Relaxed structures from a DFT study of Ti at the coincidence interface of Ir(111) with N-terminated TiN(111)

They can include metastable forms and reference structures, such as a clean host or a free molecule. Learned potentials proposed many of the starting structures, and made any amorphous part.

A slab (Ir92N52Ti40), relaxed in r2SCAN with the first 42 atoms held:
184
Lattice="10.8748 0 0 -5.4374 9.4178 0 0 0 32.82" pbc="T T F"
Ti 7.55 0.943 12.436
Ti 2.505 2.425 12.401
Ti 5.468 3.04 12.425
Ti 3.389 5.272 12.439
Ti 1.255 7.512 12.445
Ti 4.16 8.182 12.442
Ti -3.866 8.955 12.449
Ti 4.538 0.226 12.466
Ti -0.409 1.743 12.467
Ti 8.428 3.881 12.514
Ti 0.479 4.67 12.451
Ti 6.262 5.952 12.511
Ti -1.74 6.808 12.533
N 2.851 0.74 13.329
N 0.884 2.955 13.33
N 3.794 3.553 13.324
N 10.812 0.065 13.394
N 5.825 1.366 13.387
N 6.695 4.219 13.409
N -1.159 5.136 13.415
N 1.765 5.807 13.392
N 4.616 6.474 13.442
N -3.465 7.292 13.416
N -0.461 7.974 13.44
N 8.801 2.199 13.454
N 2.506 8.688 13.609
Ir -0.15 0.739 15.307
Ir 2.589 0.84 15.314
Ir 7.947 0.832 15.347
Ir 5.299 0.951 15.302
Ir -1.645 3.09 15.284
Ir 1.109 3.146 15.314
Ir 3.842 3.274 15.309
Ir 6.533 3.368 15.304
Ir -0.319 5.431 15.304
Ir 2.393 5.567 15.305
Ir 5.172 5.687 15.282
Ir -4.112 7.881 15.308
Ir -1.414 7.909 15.284
Ir 1.184 7.924 15.351
Ir 3.858 7.929 15.352
Ir -2.922 5.562 15.462
N 2.925 0.715 6.504
N 5.857 1.442 6.509
N 8.781 2.173 6.516
N 0.832 2.898 6.504
N 3.768 3.619 6.501
N 6.696 4.344 6.517
N -1.258 5.071 6.52
N 1.671 5.795 6.511
N 4.605 6.517 6.514
N -3.347 7.237 6.519
N -0.422 7.96 6.517
N 2.509 8.69 6.512
N 5.435 9.413 6.512
Ti 1.253 1.207 7.239
Ti 4.18 1.926 7.234
Ti 2.092 4.101 7.236
Ti 5.021 4.828 7.25
Ti 9.198 0.482 7.252
Ti 7.104 2.653 7.256
Ti -0.841 3.379 7.256
Ti -2.928 5.551 7.268
Ti 0.001 6.269 7.261
Ti 2.931 7 7.25
Ti 5.859 7.728 7.259
Ti -2.091 8.445 7.257
Ti 0.834 9.167 7.252
N 4.594 0.233 8.787
N 7.529 0.961 8.792
N -0.42 1.693 8.787
N 2.508 2.41 8.778
N 5.444 3.137 8.788
N 8.367 3.868 8.808
N 0.41 4.59 8.793
N 3.35 5.306 8.783
N 6.28 6.029 8.807
N -1.681 6.755 8.812
N 1.252 7.483 8.793
N 4.181 8.205 8.792
N -3.766 8.923 8.794
Ti 10.839 0.026 9.909
Ti 2.919 0.706 9.874
Ti 5.849 1.399 9.901
Ti 8.75 2.166 9.927
Ti 0.819 2.911 9.877
Ti 3.782 3.62 9.864
Ti 6.695 4.334 9.918
Ti -1.253 5.076 9.928
Ti 1.712 5.805 9.905
Ti 4.616 6.544 9.922
Ti -3.357 7.245 9.927
Ti -0.402 7.938 9.932
Ti 2.511 8.685 9.914
N 9.194 0.479 11.139
N 1.239 1.211 11.084
N 4.182 1.914 11.078
N 7.115 2.634 11.124
N -0.839 3.384 11.119
N 2.102 4.108 11.08
N 5.027 4.821 11.108
N 0.012 6.288 11.13
N 2.932 7.006 11.136
N 5.836 7.729 11.127
N -2.101 8.445 11.119
N 0.84 9.166 11.138
N -2.93 5.551 11.16
Ir 1.195 0.067 17.502
Ir 3.901 0.079 17.514
Ir 6.59 0.082 17.527
Ir 9.327 0.065 17.525
Ir -0.203 2.393 17.504
Ir 2.517 2.419 17.495
Ir 7.919 2.41 17.497
Ir 5.213 2.454 17.5
Ir -1.57 4.729 17.543
Ir 1.135 4.745 17.502
Ir 3.849 4.789 17.507
Ir -2.876 7.148 17.547
Ir -0.175 7.113 17.512
Ir 2.507 7.117 17.531
Ir 5.238 7.161 17.501
Ir 6.554 4.805 17.556
Ir 1.156 1.638 19.734
Ir 3.869 1.642 19.744
Ir 6.593 1.643 19.714
Ir 9.311 1.632 19.722
Ir -0.206 3.987 19.727
Ir 2.508 3.986 19.735
Ir 5.231 3.991 19.745
Ir 7.95 3.988 19.733
Ir -1.563 6.345 19.747
Ir 1.159 6.338 19.734
Ir 6.585 6.347 19.737
Ir 3.869 6.35 19.732
Ir -2.917 8.698 19.737
Ir -0.188 8.708 19.74
Ir 2.518 8.698 19.72
Ir 5.238 8.703 19.714
Ir -1.585 3.213 21.929
Ir 3.885 3.205 21.949
Ir -4.277 7.906 21.918
Ir -0.208 0.854 21.961
Ir 2.507 0.858 21.974
Ir 5.239 0.855 21.962
Ir 7.96 0.854 21.956
Ir 1.162 3.201 21.96
Ir 6.583 3.207 21.958
Ir -0.199 5.548 21.966
Ir -2.922 5.562 21.96
Ir 2.513 5.562 21.968
Ir 5.236 5.56 21.975
Ir -1.565 7.915 21.978
Ir 1.165 7.92 21.962
Ir 3.882 7.911 21.956
Ir -1.583 4.758 24.14
Ir -2.935 7.138 24.124
Ir -0.191 7.142 24.143
Ir 1.126 0.087 24.194
Ir 3.88 0.076 24.156
Ir 6.612 0.082 24.163
Ir 9.323 0.073 24.189
Ir -0.224 2.41 24.226
Ir 2.497 2.404 24.217
Ir 7.961 2.423 24.174
Ir 5.218 2.464 24.197
Ir 1.181 4.769 24.17
Ir 3.875 4.76 24.171
Ir 6.543 4.766 24.204
Ir 2.556 7.1 24.188
Ir 5.222 7.093 24.16
Ti 1.058 1.607 26.323
Ir 3.851 1.605 26.308
Ir 6.654 1.665 26.288
Ir 2.358 3.882 26.337
Ir 7.938 3.951 26.29
Ir -0.237 4.095 26.292
Ir -1.55 6.374 26.336
Ir 1.132 6.367 26.308
Ir 6.719 6.422 26.287
Ir 5.153 8.586 26.308
Ir -2.877 8.716 26.322
Ir -0.18 8.74 26.337
Ir 2.55 8.688 26.293
